optB88-vdW//rev-vdW-DF2 run on surface reaction CHCHO_ads → CHCO_ads + H_ads on single-crystal Rh(211) (remark: the same calculation in rev-vdW-DF2 missed its lab check) finished: intrinsic activation energy of the surface step, from the adsorbed reactant = 0.97 eV
rev-vdW-DF2 run on surface decomposition of SiH3N(CH3)2* to SiH2N(CH3)2* + H* on the Si termination of CoSi2(111) (remark: this method missed its lab check; the saddle is mainly another motion than the bond's breaking) finished: intrinsic activation energy of the surface step, from the adsorbed reactant = 0.42 eV, apparent activation barrier, referenced to the gas-phase reactant = -0.58 eV
RPBE//rev-vdW-DF2 run on reaction Si2H6* → 2 SiH3* on Si-terminated tetragonal MoSi2(112) precovered with 12.1 O per nm², 1.24 nm² cell (remark: the surface itself rearranges; the layer has a lower arrangement that the search missed; the layer rearranges into a lower form than its reference; may include a further rebuilding of the surface; only an estimate, as no saddle converged) finished: intrinsic activation energy of the surface step, from the adsorbed reactant = 2.72 eV, reverse activation energy relative to the separately adsorbed products = 2.11 eV
r²SCAN+rVV10//rev-vdW-DF2 run on the reaction SiClF* → SiCl* + F* on Co/Si-terminated CoSi(100) (remark: the same calculation in rev-vdW-DF2 missed its lab check; the slab's lower magnetic state isn't used) finished: intrinsic activation energy of the surface step, from the adsorbed reactant = 0.71 eV
rev-vdW-DF2 run on the reaction CHNH2* → CNH2* + H* on Si/Ti-terminated C54-TiSi2(131) (axes a < b < c) (remark: this method missed its lab check) finished: intrinsic activation energy of the surface step, from the adsorbed reactant = 0.74 eV
optB88-vdW//rev-vdW-DF2 run on CHCHCCCHCHC(ads) → CCHCHC(ads) + CHCHC(ads) on Ir(211) (remark: the same calculation in rev-vdW-DF2 missed its lab check) finished: intrinsic activation energy of the surface step, from the adsorbed reactant = 1.34 eV
r²SCAN+rVV10//rev-vdW-DF2 run on the reaction Al(CH3CH(CH2)CH3)2Br* → Al(CH3CH(CH2)CH3)Br* + CH3CH(CH2)CH3* on Al-terminated γ-TiAl(110) (remark: the same calculation in rev-vdW-DF2 missed its lab check; the slab's lower magnetic state isn't used) finished: intrinsic activation energy of the surface step, from the adsorbed reactant = 0.11 eV, apparent activation barrier, referenced to the gas-phase reactant = -1.57 eV
RPBE//rev-vdW-DF2 run on the reaction HCHO* → HCO* + H* on Al-terminated θ-CuAl2(001) finished: intrinsic activation energy of the surface step, from the adsorbed reactant = 1.45 eV, apparent activation barrier, referenced to the gas-phase reactant = -0.44 eV